Simulation summary

According to r2SCAN+rVV10, a surface Y atom (bonded to 5 O, and to Br of the adsorbate; 0.9 Å below the adsorbate-free surface's top heavy atom; one of 3 alike) beside reacted HBr (split into Br (on Y) and H (on O)) on bare bixbyite Y2O3(111) (coverage 0.52 per nm²) (remark: other products may be lower) has a shortest bond length Y-O of 2.17 Å, a longest bond length Y-O of 2.36 Å and a bond length Y-Br (to the adsorbate) of 3.09 Å.